formula  symmetry  system  method  remark  result
rhombohedral LaAlO3  R-3c, rhombohedral  calcium atom occupying a lanthanum lattice site next to a hafnium atom occupying an aluminum lattice site, in its lowest form at each charge  HSEsol  not checked against measurements  (+1/0) thermodynamic transition level above the valence band edge 0.16 eV
ordered In0.25Al0.75P  P-43m, cubic  vanadium atom occupying an indium lattice site, an ordered alloy  HSE06  less sure for a partly filled d or f shell; the host's gap may be too narrow; this method missed its lab check  (0/-1) thermodynamic transition level above the valence band edge 1.90 eV; (0/-1) thermodynamic transition level below the conduction band edge 0.51 eV
Si  -  substitutional zinc next to a cobalt interstitial defect, net spin 1 μB at charge 0 and 2 μB at charge -1  DD-r2SCAN  the spin is unsure  (0/-1) thermodynamic transition level above the valence band edge 0.37 eV; (0/-1) thermodynamic transition level below the conduction band edge 0.78 eV
indium gallium zinc oxide InGaZnO4  P2/m, monoclinic  aluminum atom occupying a gallium lattice site next to a gallium-site vacancy, with its cations ordered, net spin 1 μB at charge 0 and 0 μB at charge -1  r2SCAN  the spin is unsure; one charge is never the lowest (negative U); this method missed its lab check  (0/-1) thermodynamic transition level above the valence band edge 0.81 eV; (0/-1) thermodynamic transition level below the conduction band edge 0.98 eV
θ-Al2O3  C2/m, monoclinic  gallium atom occupying an aluminum lattice site next to a silicon atom occupying an aluminum lattice site, in its lowest form at each charge  HSE06  not checked against measurements  (+1/-1) thermodynamic transition level above the valence band edge 5.81 eV; linear pressure coefficient of ε(+1/-1) − E_VBM 18 meV/GPa; d[E_C − ε(+1/-1)]/dP 27 meV/GPa
Si2CN4  Aea2, orthorhombic  rhenium atom occupying a carbon lattice site  DD-RSH-CAM  spin-orbit coupling matters here, and is left out; less sure for a partly filled d or f shell  (+2/+1) thermodynamic transition level above the valence band edge 1.52 eV; (+2/+1) thermodynamic transition level below the conduction band edge 5.94 eV; (+1/-1) thermodynamic transition level above the valence band edge 3.37 eV; (+1/-1) thermodynamic transition level below the conduction band edge 4.09 eV
ordered Mg0.75Cd0.25Te  P-43m, cubic  titanium atom occupying a cadmium lattice site, an ordered alloy  DD-RSH-CAM  spin-orbit coupling matters here, and is left out; less sure for a partly filled d or f shell; this method missed its lab check  (+1/0) thermodynamic transition level above the valence band edge 1.06 eV; (+1/0) thermodynamic transition level below the conduction band edge 2.30 eV
F replacing one Se atom in isolated 1L puckered GeSe  -  -  r2SCAN+rVV10  the same atoms are lower as another defect; an unsure charge correction; such values missed their lab check  (-1/-2) thermodynamic transition level above the valence band edge 1.97 eV; (-1/-2) thermodynamic transition level below the conduction band edge -0.36 eV; charge-state transition energy E(-1/-2) on the absolute vacuum scale -3.02 eV
gallium nitride GaN  -  phosphorus atom occupying a nitrogen lattice site next to a gallium-site vacancy, net spin 1 μB at charge 0 and 0 μB at charge -1  HSE06  the same atoms are lower as another defect; it has rearranged away from the named sites; one charge would lose its carrier to a band  (0/-1) thermodynamic transition level above the valence band edge 3.45 eV; (0/-1) thermodynamic transition level below the conduction band edge -0.24 eV
ordered AlSb0.75As0.25  P-43m, cubic  silver atom occupying an aluminum lattice site, an ordered alloy  r2SCAN+rVV10 with HSE06 band edges + a polaron self-interaction correction  spin-orbit coupling matters here, and is left out; less sure for a partly filled d or f shell; may be too deep; a charge may not be stable  (-1/-2) thermodynamic transition level above the valence band edge 0.99 eV; (-1/-2) thermodynamic transition level below the conduction band edge 0.43 eV
ordered Sc0.125Al0.875N  Cm, monoclinic  palladium interstitial defect, an ordered alloy  DD-RSH-CAM  a lower state may be missing; less sure for a partly filled d or f shell; this method missed its lab check  (+4/+2) thermodynamic transition level above the valence band edge 0.68 eV; (+4/+2) thermodynamic transition level below the conduction band edge 5.32 eV; (+2/+1) thermodynamic transition level above the valence band edge 1.73 eV; (+2/+1) thermodynamic transition level below the conduction band edge 4.27 eV
4H-SiC  -  boron atom occupying a carbon lattice site next to a vanadium atom occupying a silicon lattice site, in its lowest form at each charge  DD-r2SCAN  not checked against measurements  (0/-1) thermodynamic transition level above the valence band edge 2.22 eV; linear pressure coefficient of ε(0/-1) − E_VBM 15 meV/GPa; d[E_C − ε(0/-1)]/dP -12 meV/GPa
CuAu-I ordered In0.5Ga0.5As  -  arsenic-on-gallium antisite, net spin 0 μB at charge +2 and 1 μB at charge +1  HSE06  -  (+2/+1) thermodynamic transition level above the valence band edge 0.28 eV; (+2/+1) thermodynamic transition level below the conduction band edge 0.35 eV
B-Nb2O5  C2/c, monoclinic  cobalt interstitial defect  r2SCAN with HSE06 band edges  a lower state may be missing; less sure for a partly filled d or f shell; an unsure finite-size correction; the carriers may be the host's own; a charge may not be stable; the host's gap is unsure  (+7/+5) thermodynamic transition level above the valence band edge 0.36 eV; (+7/+5) thermodynamic transition level below the conduction band edge 3.70 eV
diamond (C)  -  tin-vacancy complex, in its lowest form at each charge  HSE06  -  (-1/-2) thermodynamic transition level above the valence band edge 3.13 eV; linear pressure coefficient of ε(-1/-2) − E_VBM 4 meV/GPa; d[E_C − ε(-1/-2)]/dP 1 meV/GPa
ferroelectric LiNbO3  R3c  In on Nb's site  r2SCAN with HSE06 band edges  the host's gap is unsure; the carriers probably lie mostly on the host's atoms  (0/-2) thermodynamic transition level above the valence band edge 1.39 eV; (0/-2) thermodynamic transition level below the conduction band edge 3.64 eV
adatom of H on free-standing monolayer ZrNCl (β)  -  -  rev-vdW-DF2  depends on the cell's size; a carrier spreads over the cell; the same atoms are lower as another defect; such values missed their lab check  (+1/0) thermodynamic transition level above the valence band edge 1.57 eV; (+1/0) thermodynamic transition level below the conduction band edge 0.34 eV; charge-state transition energy E(+1/0) on the absolute vacuum scale -5.30 eV; (0/-1) thermodynamic transition level above the valence band edge 2.48 eV; (0/-1) thermodynamic transition level below the conduction band edge -0.57 eV; charge-state transition energy E(0/-1) on the absolute vacuum scale -4.40 eV
galena (PbS)  -  fluorine atom occupying a sulfur lattice site  DD-RSH-CAM + a hydrogenic model with r2SCAN's band mass  spin-orbit coupling matters here, and is left out; this method missed its lab check  (+1/0) thermodynamic transition level above the valence band edge 0.59 eV; (+1/0) thermodynamic transition level below the conduction band edge 0.00 eV
zinc tin oxide Zn2SnO4  P4_122, tetragonal  cobalt atom occupying a tin lattice site  DD-RSH-CAM  less sure for a partly filled d or f shell; the host's gap may be too wide; this method missed its lab check  (0/-1) thermodynamic transition level above the valence band edge 2.03 eV; (0/-1) thermodynamic transition level below the conduction band edge 2.75 eV
β-Ga2O3  C2/m, monoclinic  calcium atom occupying a gallium lattice site next to a gallium-site vacancy, on the Ga site with 4 O neighbours at a mean 1.84 Å and the Ga site with 6 O neighbours at a mean 2.00 Å, net spin 1 μB at charge -1 and 0 μB at charge -2  HISS  one charge is never the lowest (negative U); this method missed its lab check  (-1/-2) thermodynamic transition level above the valence band edge 3.15 eV; (-1/-2) thermodynamic transition level below the conduction band edge 2.24 eV
an extra Ga atom in amorphous Zn2SiO4  -  mean over cells' lowest sites  r2SCAN  not checked against measurements; a learned potential made the glass; a charge between them is left out, as it didn't stay on the guest  (+3/+1) thermodynamic transition level above the valence band edge 1.75 eV
an adatom of Pt on free-standing monolayer 1T-ZrSe2  -  -  r2SCAN+rVV10+SOC  such values missed their lab check  (0/-1) thermodynamic transition level above the valence band edge 0.74 eV; (0/-1) thermodynamic transition level below the conduction band edge -0.05 eV; charge-state transition energy E(0/-1) on the absolute vacuum scale -5.09 eV
gallium arsenide GaAs  -  selenium atom occupying an arsenic lattice site next to a gallium-site vacancy, in its lowest form at each charge  HSE06  -  (-1/-2) thermodynamic transition level above the valence band edge 0.50 eV; linear pressure coefficient of ε(-1/-2) − E_VBM -10 meV/GPa; d[E_C − ε(-1/-2)]/dP 127 meV/GPa
ceria (CeO2)  Fm-3m  Li on Ce's site  DD-RSH-CAM  r2SCAN misplaces the host's 4f levels  (+1/0) thermodynamic transition level above the valence band edge 1.39 eV; (+1/0) thermodynamic transition level below the conduction band edge 3.75 eV; (0/-3) thermodynamic transition level above the valence band edge 2.17 eV; (0/-3) thermodynamic transition level below the conduction band edge 2.97 eV